DFT results

r2SCAN+rVV10 on rescaled r2SCAN geometries run on TaN (P-6m2, #187), Cl trapped at a vacancy of N, Cl adjacent to 6 Ta and 8 N (remark: not checked against measurements; the small cell strains the interstitial, raising its energy) finished: interstitial Cl–vacancy binding energy without zero-point correction (positive = attractive) = 8.71 eV, zero-point-corrected vacancy binding energy E_bind of interstitial Cl (ZPE from r2SCAN, positive when binding is favorable) = 8.71 eV
DFT (r2SCAN) run on IrSi (Pnma, #62), Cl trapped at a vacancy of Ir, Cl adjacent to 4 Si and 1 Ir (remark: not checked against measurements; the small cell strains the interstitial, raising its energy) finished: interstitial Cl–vacancy binding energy without zero-point correction (positive = attractive) = 3.34 eV, interstitial Cl–vacancy binding energy including zero-point energy (positive = attractive) = 3.36 eV